DFT results

r²SCAN+rVV10 with HSE06 band edges gives SnB2O3F2 (#157) a p-type Fermi-level pinning energy relative to the valence band maximum of 1.07 eV and an n-type pinning energy below the conduction band minimum of 2.30 eV. r²SCAN with HSE06 band edges gives ZnGa2S4 (zinc thiogallate) (#111) a p-type Fermi-level pinning energy relative to the valence band maximum of 1.14 eV and an n-type pinning energy below the conduction band minimum of 0.53 eV. r²SCAN+rVV10 with HSE06 band edges predicts that TeOF2 (P21) has a p-type Fermi-level pinning energy relative to the valence band maximum of 2.19 eV and an n-type pinning energy below the conduction band minimum of 2.04 eV. r²SCAN with HSE06 band edges gives SrSi7P10 (P1) a p-type Fermi-level pinning energy relative to the valence band maximum of 0.40 eV and an n-type pinning energy below the conduction band minimum of -0.51 eV. r²SCAN with HSE06 band edges gives two-layer pseudowollastonite (CaSiO3) (C2/c) (remark: only lower bounds) a p-type Fermi-level pinning energy relative to the valence band maximum of 1.14 eV and an n-type pinning energy below the conduction band minimum of 0.93 eV. r²SCAN with HSE06 band edges gives TaRuSb (#216) a p-type Fermi-level pinning energy relative to the valence band maximum of -0.02 eV and an n-type pinning energy below the conduction band minimum of -0.17 eV. r²SCAN+rVV10 with HSE06 band edges predicts that antiperovskite Sr3GeO (#62) has a p-type Fermi-level pinning energy relative to the valence band maximum of -0.78 eV.